DFT results

Au4InSn3 [Pmm2] by WC (remark: doubtful: it includes the strain energy of another functional's geometry) => E<sub>f</sub> -0.24 eV atom⁻¹